N-vacancy–2H complex near the interface of an Al$_{2}$O$_{3}$ overlayer on GaN(0001), 6.2 Å into the GaN from interface 2, the N face, (000-1), of GaN against Al2O3 by HISS (remark: one site in one model; not checked against measurements) => passivation reaction energy (negative if exothermic) exchanging atoms with H2 molecules (Fermi level at mid-gap of GaN) 0.14 eV
the gas-phase ligand exchange WH3Cl2 + AlH3 → WH4Cl + AlH2Cl by ωB97X-D3(BJ) => W-Cl distance (reacting bond in the first reactant) 2.24 Å, W-Cl Mayer bond order (reacting bond in the first reactant) 1.19, Hirshfeld charge on the W in the first reactant 0.41 e, Al-H distance (reacting bond in the second reactant) 1.59 Å, Al-H Mayer bond order (reacting bond in the second reactant) 0.95, Hirshfeld charge on the Al in the second reactant 0.49 e
crystalline AgCl (Fm-3m), etch reaction AgCl(s) + PMe3(g) → AgCl(PMe3)(g) by HSE06-D3(BJ)//r2SCAN+rVV10 (remark: only r2SCAN+rVV10 has a lab check's verdict) => overall reaction energy per atom removed 0.47 eV
wet-etch step in which aqueous F⁻ breaks the Sn-O bond of the SnO$_{2}$ cluster model Sn(OH)$_{3}$-OSn(OH)$_{3}$, 2 further explicit waters, etchant at 1 mol/L, an alternative to the lowest path found, a path on which the metal first binds the new group by r2SCAN-D4/SMD//B3LYP-D4 (remark: this method missed its lab check; the metal has fewer neighbors than in many solids, so may react far more easily than its film; the metal may hold too few waters; ωB97M-V's barriers on metals are below measured ones; forms with a further bridge, which can be much lower, were left out) => Gibbs energy barrier at 25 °C (largest rise from the reactants or any minimum reached first) 44.4 kJ/mol